Computed values

- SnSi5C6 (P3m1): DFT-PBE shear sound speed (polycrystalline) 6.223 km/s, Debye temperature from elastic constants 906.5 K
- GaAl2N2As (Imm2): DFT-PBE shear sound speed (polycrystalline) 3.841 km/s, Debye temperature from elastic constants 527.1 K
- In4Al2B2Sb3As5 (Pm): PET-OMAD-S+D3(BJ) (machine-learned potential) shear sound speed (polycrystalline) 2.286 km/s, Debye temperature from elastic constants 264.0 K
- Ag2In2SeS3 (C2): DFT (r2SCAN) shear sound speed (polycrystalline) 1.693 km/s, Debye temperature from elastic constants 193.6 K
- InAl2N3 (Cmc2_1): DFT-PBE shear sound speed (polycrystalline) 4.460 km/s, Debye temperature from elastic constants 642.0 K
- wurtzite aluminum nitride: PET-MAD-S 1.6 (machine-learned potential) shear sound speed (polycrystalline) 6.219 km/s, Debye temperature from elastic constants 939.5 K; vs measured: transverse speed of sound 6280 m/s (ceramic), Debye temperature 680 °C, or 953 K (wurtzite)
- ScInSi2O7 (C2/c): SevenNet-0 (machine-learned potential) shear sound speed (polycrystalline) 3.888 km/s, Debye temperature from elastic constants 564.1 K
- KBeSb (P6_3/mmc): DFT-PBEsol shear sound speed (polycrystalline) 2.665 km/s, Debye temperature from elastic constants 291.7 K
- MgCd2ZnS4 (Pm): DFT-PBEsol shear sound speed (polycrystalline) 2.224 km/s, Debye temperature from elastic constants 263.1 K
- TiNi2Zn (Pmmm): DFT-PBE shear sound speed (polycrystalline) 2.532 km/s, Debye temperature from elastic constants 361.2 K
- KMnBi (P4/nmm): r2SCAN+rVV10 shear sound speed (polycrystalline) 1.642 km/s, Debye temperature from elastic constants 173.7 K
- Ga4P3As (I-42m): DFT (LDA) shear sound speed (polycrystalline) 3.430 km/s, Debye temperature from elastic constants 415.1 K
- potassium bismuthate (Pm-3m), in the unit cell of KNbO3: DFT-PBEsol shear sound speed (polycrystalline) 3.700 km/s, Debye temperature from elastic constants 526.5 K
- Cu3Sn (P6_3/mmc): r2SCAN+D3(BJ) shear sound speed (polycrystalline) 2.349 km/s, Debye temperature from elastic constants 327.6 K
- BC8 germanium: PET-MAD-S 1.6 (machine-learned potential) shear sound speed (polycrystalline) 2.700 km/s, Debye temperature from elastic constants 321.3 K; vs measured: Ge (Fd-3m): transverse speed of sound 3.18 km/s (298 K, quasi-isotropic), Debye temperature 362 K (value at 0 K)
- Ta6CN2 (P-31c): PET-OMat-S (machine-learned potential) shear sound speed (polycrystalline) 2.878 km/s, Debye temperature from elastic constants 401.1 K
- CdHgZnTe3 (Cc): Stillinger-Weber (force field) shear sound speed (polycrystalline) 1.643 km/s, Debye temperature from elastic constants 172.9 K
- Ag2InGaTe4 (Aem2): SevenNet-l3i5 (machine-learned potential) shear sound speed (polycrystalline) 1.381 km/s, Debye temperature from elastic constants 143.5 K
- Cu3TaAs2I2 (Cm): PET-OMat-S (machine-learned potential) shear sound speed (polycrystalline) 1.424 km/s, Debye temperature from elastic constants 160.5 K
- Ga7P4As3 (R3): DFT-PBEsol shear sound speed (polycrystalline) 3.223 km/s, Debye temperature from elastic constants 384.9 K
- SnSi7 (Pmm2): DFT-PBEsol shear sound speed (polycrystalline) 4.203 km/s, Debye temperature from elastic constants 498.4 K
- B3N2P (Cm): rev-vdW-DF2 shear sound speed (polycrystalline) 6.290 km/s, Debye temperature from elastic constants 975.2 K
- GaAlPSb (Pmm2): r2SCAN+rVV10 shear sound speed (polycrystalline) 3.103 km/s, Debye temperature from elastic constants 354.3 K
- zinc-blende ZnSe (F-43m): PBE+D3(BJ) shear sound speed (polycrystalline) 2.274 km/s, Debye temperature from elastic constants 267.7 K; vs measured: transverse speed of sound 2.46 km/s, Debye temperature 273 K (cubic, 300 K)
- SiGe (P6_3/mmc): DFT (LDA) shear sound speed (polycrystalline) 2.576 km/s, Debye temperature from elastic constants 333.0 K
- HfCoNiSi2 (P4_2/mmc): MACE-MPA-0 (machine-learned potential) shear sound speed (polycrystalline) 3.180 km/s, Debye temperature from elastic constants 442.6 K
- lutetium tantalate (P1): MACE-MPA-0 (machine-learned potential) shear sound speed (polycrystalline) 2.668 km/s, Debye temperature from elastic constants 379.9 K
- wurtzite gallium arsenide (P6_3mc): DFT (LDA) shear sound speed (polycrystalline) 2.852 km/s, Debye temperature from elastic constants 335.2 K; vs measured: GaAs (F-43m): transverse speed of sound 3.35 km/s (300 K); GaAs (zincblende, F-43m): Debye temperature 355 K
- Al4PAsSb2 (I-4): DFT (LDA) shear sound speed (polycrystalline) 3.065 km/s, Debye temperature from elastic constants 348.7 K
- BAl3P2As2 (P3m1): r2SCAN+D3(BJ) shear sound speed (polycrystalline) 4.039 km/s, Debye temperature from elastic constants 498.4 K
- CuPt-ordered InGaAs2 (R3m): MACE-MPA-0 (machine-learned potential) shear sound speed (polycrystalline) 2.104 km/s, Debye temperature from elastic constants 234.1 K
- ThAl (Cmcm): DFT-PBEsol shear sound speed (polycrystalline) 2.021 km/s, Debye temperature from elastic constants 227.4 K